First-principles data

Task: estimate the Boltzmann equation in r2SCAN result for Ca₂MgN₂ (P2₁/c, No. 14).
Answer: share of the lattice thermal conductivity that is tunnelling between modes at 300 K by the Boltzmann equation in r2SCAN 8.56 %, ratio of the best direction's lattice thermal conductivity to the worst's at 300 K by the Boltzmann equation in r2SCAN 1.71, lattice thermal conductivity in its worst direction at 300 K by the Boltzmann equation in r2SCAN 5.02 W/(m K), mean width of the phonons, as a share of their frequency, at 300 K by the Boltzmann equation in r2SCAN 2.53 % and mean lattice thermal conductivity in r2SCAN at 300 K 6.9 W/(m K)

Q: What does Boltzmann equation in r2SCAN+D4 give for C₂S₂Si₃ (P4₂/nmc, No. 137)?
A: The share of the lattice thermal conductivity that is tunnelling between modes at 300 K by the Boltzmann equation in r2SCAN is 0.00 %, the mean lattice thermal conductivity at 300 K by the Boltzmann equation in r2SCAN is 107.14 W/(m K), the mean width of the phonons, as a share of their frequency, in r2SCAN with dispersion forces at 300 K is 0.3 %, the lattice thermal conductivity in r2SCAN with dispersion forces at 300 K in the worst direction is 4.10 W/(m K) and the ratio of the best direction's lattice thermal conductivity to the worst's at 300 K by the Boltzmann equation in r2SCAN is 38.74.

Q: What does Boltzmann equation in r2SCAN give for ordered HgAs₁.₅P₀.₅ (C2, No. 5)?
A: The share of the lattice thermal conductivity that is tunnelling between modes at 300 K by the Boltzmann equation in r2SCAN is 3.00 %, the ratio of the best direction's lattice thermal conductivity to the worst's at 300 K by the Boltzmann equation in r2SCAN is 2.28, the lattice thermal conductivity in its worst direction at 300 K by the Boltzmann equation in r2SCAN is 1.07 W/(m K), the mean width of the phonons, as a share of their frequency, at 300 K by the Boltzmann equation in r2SCAN is 2.10 % and the mean lattice thermal conductivity at 300 K by the Boltzmann equation in r2SCAN is 1.60 W/(m K).

Task: estimate the Boltzmann equation in r2SCAN result for M'-YTaO4 (P2/c).
Answer: share of the lattice thermal conductivity that is tunnelling between modes at 300 K by the Boltzmann equation in r2SCAN 5.08 %, ratio of the best direction's lattice thermal conductivity to the worst's at 300 K by the Boltzmann equation in r2SCAN 1.67, lattice thermal conductivity in its worst direction at 300 K by the Boltzmann equation in r2SCAN 4.73 W/(m K), mean width of the phonons, as a share of their frequency, at 300 K by the Boltzmann equation in r2SCAN 1.86 % and mean lattice thermal conductivity in r2SCAN at 300 K 6.5 W/(m K)